rock-salt RbI (Fm-3m): theory against experiment

Debye temperature: measured: 119 K; 103 K (0 K) | calculated: BLYP 102 K; B3LYP 107 K; revTPSS 101 K; rev-vdW-DF2 105 K; DFT-PBEsol 109.8 K; BEEF-vdW 107 K; PBE0 109 K; vdW-DF-cx 101 K; DFT-HSE06 109 K; LAK 110 K; DFT-r2SCAN 113 K; DFT-PBE 106.3 K; DFT (LDA) 118.5 K; r2SCAN0 114 K